CH₃N(CH₃)CH₂CHN(CH₃)CH₃ adsorbed on CoSi₂(110) exposing both Co and Si atoms | rev-vdW-DF2 | d(N_ads–Si_surf), shortest 2.12 Å | d(C_ads–Si_surf), shortest 1.96 Å | d(N_ads–Co_surf), shortest 2.25 Å | maximum C-N bond length within the adsorbate 1.49 Å | intra-adsorbate C–C bond length 1.53 Å